- NaAgF2 (space group P4/mmm, No. 123): DFT (PBEsol) heat of formation -1.8 eV atom⁻¹
- C15 HfNi2 (space group Fd-3m): DFT (LDA) heat of formation -0.6 eV atom⁻¹
- Na2TlAlCl6 (space group P4/mmm, No. 123): PET-MAD-S 1.6 (machine-learned potential) heat of formation -1.4 eV atom⁻¹
- TaNbW2 (space group C2/m, No. 12), ordering with C2/m symmetry, 44% of pairs unlike: DFT (PBE) heat of formation -0.1 eV atom⁻¹
- SnGeS2 (space group Pmn21, No. 31): DFT (LDA) (remark: doubtful: it includes the strain energy of another functional's geometry) heat of formation -0.5 eV atom⁻¹
- MgFe12Cd12Al4 (space group I-43m): DFT (PBE) heat of formation 0.2 eV atom⁻¹
- BiInTa2Se8 (space group P2, No. 3): PET-OMAD-S (machine-learned potential) (remark: doubtful: it includes the strain energy of another functional's geometry) heat of formation -0.5 eV atom⁻¹
- Sn2GeSiO8 (space group Cmm2, No. 35): DFT (PBE) heat of formation -1.8 eV atom⁻¹
- Zr4NbN5 (space group R-3m): DFT (PBEsol) heat of formation -1.8 eV atom⁻¹
- InSbTe3 (space group P-1): PBEsol+D3(BJ) (remark: doubtful: it includes the strain energy of another functional's geometry) heat of formation -0.2 eV atom⁻¹
- TaSbO5 (space group P1, No. 1), ordering with P1 symmetry, 33% of pairs unlike: WC (remark: doubtful: it includes the strain energy of another functional's geometry) heat of formation -2.0 eV atom⁻¹
- cubic perovskite AlBiO3 (space group Pm-3m, No. 221): revPBE heat of formation -1.8 eV atom⁻¹